Si5Ge4Sn (space group R3m), +1.6% biaxial strain in the (0001) plane; PBE; density of states within about 0.2 eV of the Fermi level 0.065 states/eV per atom; energy relative to the unstrained cell 5.174 meV/atom; mean in-plane stress, positive in tension 2.337 GPa
MoCo2 (space group Fd-3m); PBE; density of states within about 0.2 eV of the Fermi level 1.528 states/eV per atom; spin polarisation near the Fermi level -36.77 %; largest spin moment on one atom 0.937 μB
alpha-Sn (space group Fd-3m), +3% uniaxial strain along [111], other dimensions held; PBE; density of states within about 0.2 eV of the Fermi level 0.078 states/eV per atom
NiPdSi2 (space group P21, #4); PBEsol; density of states within about 0.2 eV of the Fermi level 0.297 states/eV per atom
TiVC2 (space group R-3m, #166), on the lattice of TiTaC2; r2SCAN+rVV10; density of states within about 0.2 eV of the Fermi level 0.440 states/eV per atom
Ta2Nb4C3 (space group P-3m1), -0.75% uniaxial strain along [1-100]; LAK (remark: doubtful); density of states within about 0.2 eV of the Fermi level 0.240 states/eV per atom
Hf2VWMn4 (space group R-3m, #166), on the lattice of Ti2VWMn4; PBEsol; density of states within about 0.2 eV of the Fermi level 0.583 states/eV per atom
RhIrAl2 (space group P4/mmm), on the lattice of RhCoAl2; r2SCAN; density of states within about 0.2 eV of the Fermi level 0.229 states/eV per atom; mean Fermi velocity 4.766 10⁵ m/s
Al2GeGa5 (space group P3m1, #156); r2SCAN; density of states within about 0.2 eV of the Fermi level 0.285 states/eV per atom
SnPb3C2Ge2 (space group P3m1, #156); LDA; density of states within about 0.2 eV of the Fermi level 0.331 states/eV per atom
A15 trivanadium silicide (space group Pm-3n, #223), +1% biaxial strain in the (111) plane, other dimensions held; revTPSS; density of states within about 0.2 eV of the Fermi level 1.518 states/eV per atom
PbSiGe2 (space group R3m), on the lattice of SnSiGe2; PBEsol; density of states within about 0.2 eV of the Fermi level 0.128 states/eV per atom